Calculated properties

compound; symmetry; system; method; result
VRuCrPt; Pmmm, no. 47; -; OFR2; "near-Fermi-level density of states (DOS, window half-width ≈ 0.2 eV) 0.957 states/eV per atom; ⟨v_F⟩ 4.035 10⁵ m/s"
Hf2ZrO; Cc, no. 9; -; r²SCAN+D3(BJ); near-Fermi-level density of states (DOS, window half-width ≈ 0.2 eV) 0.301 states/eV per atom
tetragonal TiIr; -; -0.8% uniaxial strain parallel to [110]; PBEsol; "near-Fermi-level density of states (DOS, window half-width ≈ 0.2 eV) 0.977 states/eV per atom; ⟨v_F⟩ 4.327 10⁵ m/s; strain energy 0.636 meV per atom; tension-positive uniaxial stress -1.614 GPa"
SbS2H; R3m, no. 160; -; rVV10; "near-Fermi-level density of states (DOS, window half-width ≈ 0.2 eV) 0.715 states/eV per atom; ⟨v_F⟩ 4.124 10⁵ m/s"
Sc3Cu4; I4/mmm, no. 139; biaxially strained by +1.6% in the (001) plane, cell otherwise fixed; GAM; "near-Fermi-level density of states (DOS, window half-width ≈ 0.2 eV) 0.844 states/eV per atom; DOS spin polarization near E_F 15.54 %; maximum atom-resolved spin moment 0.147 Bohr magnetons"
NbMoMgC; P-3m1; -; rev-vdW-DF2; near-Fermi-level density of states (DOS, window half-width ≈ 0.2 eV) 0.653 states/eV per atom
D0a MoNi3; -; +1.6% biaxial strain parallel to (001); PBEsol; "near-Fermi-level density of states (DOS, window half-width ≈ 0.2 eV) 0.845 states/eV per atom; strain energy 7.920 meV per atom; ⟨σ_∥⟩ (tension positive) 6.761 GPa"
Ru3Cu2Si5; R-3m, no. 166; -; r2SCAN; near-Fermi-level density of states (DOS, window half-width ≈ 0.2 eV) 0.508 states/eV per atom